First-principles data

We ran GGA-PBEsol on AuAlSe2 [#12] and found that its static k value is 12.